| Compound | Symmetry | Functional | Remark | Elastic Debye temperature [K] |
|---|---|---|---|---|
| CrMnAl2 | P4mm, #99 | GGA-PBEsol | - | 685.0 |
| Ge3C | Imm2, #44 | PET-OMat-S (machine-learned potential) | - | 271.8 |
| MgCrAlO4 | Imma, #74 | PET-OMat-S (machine-learned potential) | doubtful: it relaxed to a cell whose proportions differ from the given one's by over 8% | 658.5 |
| Cu3Sc2InO6 | C2/m | optPBE-vdW | - | 396.1 |
| Sc3Te4 | C2/m, #12 | GGA-PBEsol | - | 250.3 |
| Ni7Al3 | C2/m, #12 | GGA-PBEsol | - | 499.8 |
| Ba3Sr2Ca | Cmmm, #65 | GGA-PBEsol | - | 122.2 |
| HfZrGe2 | Pmc2_1, #26 | GGA-PBEsol | - | 359.1 |
| Sc2BiSbO8 | Immm, #71 | HSE | - | 553.7 |
| Au4In3SbO8 | R-3m, #166 | SevenNet-0 (machine-learned potential) | - | 206.9 |
| MgPdO3 | R-3 | GGA-PBEsol | - | 552.9 |
| Hf3Ni2Si4 | C2/m, #12 | GGA-PBEsol | - | 421.7 |
| CaPtAl2 | R3m, #160 | GGA-PBEsol | - | 328.3 |
| Ni3Pt5Si4 | I-42m, #121 | PET-OMat-S (machine-learned potential) | - | 268.1 |
| Y2Co2Zn | Immm, #71 | GGA-PBEsol | - | 307.4 |
| HfNi2Te3 | C2/m, #12 | GGA-PBEsol | - | 213.5 |